Computed values

r²SCAN gives YRhPdZn in F-43m a d$_{NN}$(Rh–Zn) of 2.80 angstrom, a d$_{NN}$(Y–Pd) of 2.80 angstrom and a d$_{NN}$(Y–Rh) of 2.80 angstrom.

r²SCAN predicts that CrU$_2$S$_6$ in P2$_1$/c has an average Cr Bader charge of 1.36 e, an average U Bader charge of 2.16 e and an average S Bader charge of -0.95 e.

r²SCAN predicts that Pt3Ga2Sb in Cmcm has an ε″ (interband, 0.5 eV) of 93, an ε″ (interband, 0.75 eV) of 56, an ε″ (interband, 1 eV) of 37, an ε″ (interband, 1.25 eV) of 26, an ε″ (interband, 1.5 eV) of 18 and an ε″ (interband, 2 eV) of 11.

r²SCAN+rVV10 predicts that C$_{15}$H$_{12}$Cl$_2$N$_2$O$_3$ in Cc has a theoretical minimum vertical gap between the valence and conduction bands of 2.54 eV.

HSE06 gives C$_{12}$H$_{14}$O$_4$S$_3$ in P-1 a theoretical E$_g$ of 3.39 eV.

r²SCAN predicts that CaIrCu in Imma has a bulk modulus B of 122 GPa.

r²SCAN+rVV10 shifted to the HSE06 gap predicts that C15H12O4 in P21 has an index of refraction at 45° to the a-axis for a wavelength of 589 nm of 1.86, a refractive index along the b axis at 589 nm of 1.99 and a 589 nm refractive index for polarization 35° off the c-axis of 2.04.

HSE06 gives low-temperature argyrodite Cu$_8$GeS$_6$ a theoretical minimum vertical gap between the valence and conduction bands of 1.81 eV and a theoretical E$_g$ (with SOC) of 1.80 eV.

r²SCAN predicts that Y$_2$TaRuSi$_2$ in P-4m2 has an average Bader volume per Y atom of 17.2 Å³, an average Bader volume per Ta atom of 15.2 Å³, an average Bader volume per Ru atom of 19.8 Å³ and an average Bader volume per Si atom of 24.1 Å³.

r²SCAN gives Zr$_6$MoRu$_5$ in Cmmm an average Zr Bader charge of 1.47 e, an average Mo Bader charge of -1.00 e and an average Ru Bader charge of -1.56 e.

r²SCAN predicts that the 99Ru Mössbauer spectrum of Zr2Ru5AlB2 in P4/mbm has a site-averaged isomer shift δ$_{IS}$ (rel. to Ru metal) of -0.21 mm/s.

r²SCAN+U predicts that MnInMoF$_6$ in P-31c has a valence band effective density of states N$_v$ at 300 K of 1.4e+20 per cm³, a splitting between the top valence band and the next same-spin band of 0.01 eV and an E$_{VBM}$ − E$_{VBM}$(opposite spin) of 0.59 eV.

r²SCAN+rVV10 gives CsH$_2$F in Pmmn a b-axis hole effective mass of 1.2 m0 and a hole effective mass along the a axis of 1.4 m0.

r²SCAN+rVV10 gives Cs$_2$ThPo$_3$ in C2/m an average Cs Bader charge of 0.74 e, an average Th Bader charge of 1.96 e and an average Po Bader charge of -1.14 e.

r²SCAN predicts that Pb$_2$ZnNpO$_8$ in Cmmm has an energy above the ground-state hull of 61 meV atom⁻¹, a cohesion energy of 4.56 eV/atom, a calculated density of 8.64 g/cc and a spin-orbit-corrected formation energy per atom of -1.691 eV/atom.

HSE06 gives Ba$_2$NpF$_8$ in C2/m a theoretical minimum vertical gap between the valence and conduction bands of 3.99 eV.

r²SCAN predicts that La$_2$Rh$_5$P$_2$ in P4/mmm has a P 3p orbital occupancy per atom of 3.4 and a band center ε_3p − E$_F$ of occupied P states of -4.93 eV.

r²SCAN predicts that Y$_4$AlGe$_3$ in Pmm2 has an average Y Bader charge of 1.52 e, an average Al Bader charge of -0.68 e and an average Ge Bader charge of -1.80 e.

r²SCAN predicts that YAu$_3$Ga$_2$ in C2/m has a Ga 4p orbital occupancy per atom of 2.5 and a band center ε_4p − E$_F$ of occupied Ga states of -3.54 eV.

HSE06 predicts that Cs$_3$TmSc$_2$Te$_6$ in C2/m (remark: 4f levels left out) has a theoretical minimum vertical gap between the valence and conduction bands of 2.27 eV, a theoretical E$_g$ (with SOC) of 1.36 eV and a theoretical min. direct gap (incl. SOC) of 1.98 eV.

r²SCAN predicts that V$_2$Ir$_3$Zn in P4/mmm has a volume per atom of 13.8 Å³ per atom.

r²SCAN+rVV10 predicts that H3S2 in P1 has an average electron effective mass of 0.74 m0.

HSE06 gives HfCoP in Pnma a theoretical E$_g$ of 0.00 eV.

r²SCAN gives V$_6$ZnGa$_2$ in P-1 a magnetic moment of 0.00 μB/atom.

r²SCAN predicts that UPt$_2$ in Cmcm has a U 6d PDOS at E$_F$ (states/eV/U atom) of 0.33, a U 5f PDOS at E$_F$ (states/eV/U atom) of 1.09 and a Pt 5d PDOS at E$_F$ (states/eV/Pt atom) of 0.11.

r²SCAN predicts that Ta$_2$WMo in P4/mmm has an ε″ (interband, 3 eV) of 18 and an ε″ (interband, 5 eV) of 21.

r²SCAN gives SrIn$_2$Sn$_2$ in I4/mmm an ε″ (interband, 3 eV) of 17 and an ε″ (interband, 5 eV) of 3.7.

r²SCAN + SOC predicts that Hf$_3$Fe$_4$Al in P4/mmm has a MAE density of 3.46 MJ/m³ and a magnetic anisotropy energy (MAE) of 0.65 meV per magnetic atom.

r²SCAN gives FeRh$_3$ in P6$_3$/mmc (remark: metallic, and in good metals electrons carry most of the heat) a bulk/shear modulus ratio of 2.30, a v$_l$ of 5.85 km s⁻¹, a shear wave velocity of 3.07 km s⁻¹, a mean sound speed of 3.43 km s⁻¹, a Debye temperature (Θ$_D$) of 429 K and a minimum phonon thermal conductivity of 1.2 W/m-K.

r²SCAN gives Ir$_2$ZrIn in I4/mmm a CIELAB lightness of 76, a CIELAB red-green coordinate a* of 0.00, a CIELAB b* of -3 and a CIELAB chroma C* of 3.

r²SCAN+rVV10 predicts that Ba$_2$InTiTe$_5$ in Cmc2$_1$ has a splitting between the top valence band and the next same-spin band of 0.00 eV.

r²SCAN+rVV10 gives IrPdBi$_6$ in R-3 a spectral reflectance R(λ) at 450 nm of 65 %, a spectral reflectance R(λ) at 550 nm of 70 %, a spectral reflectance R(λ) at 633 nm of 72 % and a spectral reflectance R(λ) at 650 nm of 73 %.